At the DFT (PBEsol) level, Al_i in zinc blende BP in #216 (+2 charge state with 1 unpaired e⁻) (remark: from a small supercell, whose images affect the defect strongly; sensitive to a small gap between the defect's levels) shows an isotropic on-site force constant of Al of 19.3 eV/Å².
At the r2SCAN meta-GGA level, interstitial Al in rutile GeO2 in P42/mnm (charge +3) shows an on-site force constant of Al along the softest direction of 11.3 eV/Å², an on-site force constant of Al along the intermediate principal axis of 21.9 eV/Å² and an on-site spring constant k_max of aluminum in the direction of greatest stiffness of 49.0 eV/Å².